Simulation summary

* amorphous Al2O3 with 7.2 F per nm², C atom (bonded to 3 H and Al; one of 2 alike) of intact adsorbed AlMe2(OiPr), coverage 0.90 per nm²: HSE06 ΔSCF on r²SCAN+rVV10 geometries (remark: its lab check passed, but had no case like this; one small patch, and a learned potential made the glass; the surface is metastable, as it has a lower form; a bond of the surface opens) EB(C 1s) (adsorbate-free surface E_vac = 0, calibrated to one experimental line) 289.17 eV
* (101) face of alpha-cristobalite (SiO2) bearing 4.9 OCH3 groups per square nanometer, C atom (in C2H5S; bonded to 3 H and C) of reacted EtSH (split into C3H8S (with CH3 from the slab, with no bond to the surface) and H (on O)), adsorbate coverage of 0.61 per nm²: HSE06 ΔSCF on r²SCAN+rVV10 geometries (remark: its lab check passed, but had no case like this; other products may be lower) EB(C 1s) (adsorbate-free surface E_vac = 0, calibrated to one experimental line) 289.88 eV